Calculated properties

Formula	System	Functional	Remark	V_rel (q = 0) [Å³]
tetragonal rutile SnO2	nitrogen-zinc pair (N_O–Zn_Sn), lowest-energy configuration for each charge state	DD-r²SCAN	not checked against measurements	3.0